First-principles data

- MgSnTe2 (magnesium tin telluride) in P3m1: BEEF-vdW hole eff. mass (directional harmonic avg.) 0.643 m0, G_VRH 12.62 GPa, Young's modulus (Voigt–Reuss–Hill average) 32.98 GPa, elastic constant C11 51.38 GPa, elastic constant C12 19.38 GPa